Relaxed structures from a DFT study of gaseous YH(OiPr)2; name: hydridodiisopropoxoyttrium

They can include metastable forms and fragments. An ion may have rearranged or come apart. Learned potentials proposed many of the starting structures.

The neutral form of YH(OiPr)2 (6 C, 15 H, 2 O and 1 Y atoms, singlet), relaxed in ωB97X-D3(BJ):
24
pbc="F F F"
Y -0.105 -0.232 2.11
H -0.132 -0.416 4.143
C 0.123 -2.211 -1.404
C 0.58 -2.766 -0.056
C 2.071 -3.092 -0.049
O 0.286 -1.849 0.967
H -0.956 -1.987 -1.383
H 0.664 -1.278 -1.634
H 0.309 -2.93 -2.219
H 0.02 -3.701 0.146
H 2.375 -3.478 0.936
H 2.659 -2.183 -0.263
H 2.319 -3.849 -0.811
C -0.183 2.313 -1.014
C -0.544 2.69 0.422
C -1.973 3.218 0.532
O -0.376 1.582 1.269
H -0.857 1.52 -1.378
H -0.269 3.178 -1.691
H 0.851 1.937 -1.065
H 0.147 3.489 0.758
H -2.208 3.472 1.578
H -2.688 2.451 0.191
H -2.114 4.12 -0.085

The cation of YH(OiPr)2 (6 C, 15 H, 2 O and 1 Y atoms, charge +1, doublet), relaxed in ωB97X-D3(BJ):
24
pbc="F F F"
Y 0.338 -0.188 2.452
H 0.978 2.633 1.95
C 0.285 -1.62 -1.41
C 0.012 -2.351 -0.103
C 0.961 -3.515 0.137
O 0.116 -1.423 0.988
H -0.429 -0.795 -1.56
H 1.31 -1.213 -1.417
H 0.186 -2.309 -2.263
H -1.029 -2.72 -0.101
H 0.741 -4.009 1.096
H 2.006 -3.166 0.148
H 0.858 -4.265 -0.663
C 0.45 2.549 -0.681
C -0.455 2.582 0.535
C -1.734 1.784 0.383
O 0.281 2.007 1.701
H 0.702 1.511 -0.952
H -0.066 3.012 -1.536
H 1.38 3.112 -0.511
H -0.689 3.617 0.827
H -2.344 1.821 1.299
H -1.523 0.735 0.116
H -2.335 2.212 -0.433

The anion of YH(OiPr)2 (6 C, 15 H, 2 O and 1 Y atoms, charge -1, doublet), relaxed in ωB97X-D3(BJ):
24
pbc="F F F"
Y -0.347 -0.336 2.348
H 1.287 -0.188 3.607
C 0.049 -1.995 -1.404
C 0.431 -2.637 -0.066
C 1.93 -2.95 -0.011
O 0.068 -1.819 0.993
H -1.03 -1.773 -1.42
H 0.593 -1.044 -1.533
H 0.285 -2.656 -2.256
H -0.117 -3.603 0.012
H 2.184 -3.408 0.958
H 2.51 -2.016 -0.104
H 2.234 -3.638 -0.82
C -0.06 2.094 -0.876
C -0.592 2.526 0.494
C -2.019 3.076 0.386
O -0.544 1.472 1.393
H -0.694 1.291 -1.288
H -0.045 2.935 -1.593
H 0.964 1.7 -0.776
H 0.058 3.352 0.862
H -2.384 3.376 1.38
H -2.693 2.292 0.002
H -2.068 3.948 -0.29

The neutral form of Y(OiPr)2 (6 C, 14 H, 2 O and 1 Y atoms, doublet), relaxed in ωB97X-D3(BJ):
23
pbc="F F F"
Y 0.41 1.06 -2.261
C 1.559 1.906 1.522
C 0.439 2.596 0.746
C -0.932 2.321 1.359
O 0.456 2.173 -0.598
H 1.4 0.815 1.522
H 2.534 2.115 1.056
H 1.592 2.252 2.568
H 0.619 3.688 0.764
H -1.721 2.82 0.776
H -0.985 2.684 2.398
H -1.134 1.237 1.36
C 0.354 -2.169 0.026
C 0.004 -2.195 -1.46
C -1.427 -2.669 -1.703
O 0.187 -0.915 -2.019
H 0.255 -3.169 0.48
H -0.32 -1.478 0.56
H 1.389 -1.823 0.172
H 0.694 -2.895 -1.971
H -2.139 -1.997 -1.196
H -1.579 -3.69 -1.318
H -1.655 -2.665 -2.78

The cation of Y(OiPr)2 (6 C, 14 H, 2 O and 1 Y atoms, charge +1, singlet), relaxed in ωB97X-D3(BJ):
23
pbc="F F F"
Y 0.42 0.955 -2.315
C 1.551 1.919 1.403
C 0.424 2.571 0.616
C -0.951 2.3 1.208
O 0.456 2.087 -0.738
H 1.404 0.828 1.454
H 2.528 2.126 0.938
H 1.577 2.309 2.432
H 0.594 3.659 0.56
H -1.74 2.772 0.603
H -1.018 2.705 2.228
H -1.141 1.214 1.259
C 0.387 -2.109 0.151
C 0.006 -2.216 -1.319
C -1.433 -2.663 -1.532
O 0.2 -0.94 -1.953
H 0.288 -3.086 0.647
H -0.273 -1.394 0.668
H 1.43 -1.775 0.264
H 0.687 -2.92 -1.827
H -2.131 -1.966 -1.039
H -1.591 -3.664 -1.103
H -1.674 -2.711 -2.605

The anion of Y(OiPr)2 (6 C, 14 H, 2 O and 1 Y atoms, charge -1, singlet), relaxed in ωB97X-D3(BJ):
23
pbc="F F F"
Y 2.433 0.208 0.722
C -0.524 -1.445 -1.393
C 0.915 -1.971 -1.406
C 0.974 -3.442 -0.984
O 1.726 -1.196 -0.585
H -1.176 -2.018 -2.076
H -0.937 -1.511 -0.372
H -0.541 -0.385 -1.695
H 1.288 -1.907 -2.452
H 0.591 -3.552 0.045
H 0.375 -4.082 -1.656
H 2.017 -3.795 -0.995
C -1.292 1.436 1.898
C -0.123 2.334 1.481
C -0.458 3.124 0.212
O 1.03 1.58 1.295
H -1.507 0.707 1.099
H -2.207 2.024 2.095
H -1.029 0.874 2.808
H 0.05 3.066 2.299
H -0.656 2.428 -0.621
H -1.345 3.766 0.354
H 0.397 3.758 -0.073

The neutral form of YH(OiPr) (3 C, 8 H, 1 O and 1 Y atoms, doublet), relaxed in ωB97X-D3(BJ):
13
pbc="F F F"
Y -1.469 -2.619 0.772
H -2.801 -2.691 -0.711
C 1.162 -0.003 -0.919
C 0.491 0.102 0.448
C -0.424 1.319 0.551
O -0.249 -1.071 0.706
H 1.781 0.884 -1.124
H 1.807 -0.894 -0.964
H 0.398 -0.085 -1.71
H 1.277 0.183 1.223
H -1.217 1.262 -0.213
H 0.142 2.252 0.397
H -0.899 1.361 1.543

The cation of YH(OiPr) (3 C, 8 H, 1 O and 1 Y atoms, charge +1, singlet), relaxed in ωB97X-D3(BJ):
13
pbc="F F F"
Y 0.195 -2.034 2.294
H -1.005 -3.235 1.394
C 0.984 -0.026 -1.106
C 0.367 0.526 0.168
C -1.063 1.008 -0.009
O 0.385 -0.51 1.178
H 1.025 0.759 -1.876
H 2.012 -0.377 -0.928
H 0.38 -0.86 -1.498
H 0.992 1.343 0.566
H -1.702 0.191 -0.382
H -1.096 1.829 -0.741
H -1.475 1.385 0.939

The anion of YH(OiPr) (3 C, 8 H, 1 O and 1 Y atoms, charge -1, singlet), relaxed in ωB97X-D3(BJ):
13
pbc="F F F"
Y -1.442 -2.695 0.821
H -2.829 -2.667 -0.695
C 1.177 0.012 -0.915
C 0.476 0.09 0.444
C -0.43 1.32 0.538
O -0.257 -1.068 0.675
H 1.797 0.906 -1.103
H 1.82 -0.881 -0.957
H 0.425 -0.072 -1.718
H 1.26 0.184 1.226
H -1.217 1.264 -0.233
H 0.14 2.255 0.395
H -0.921 1.352 1.523
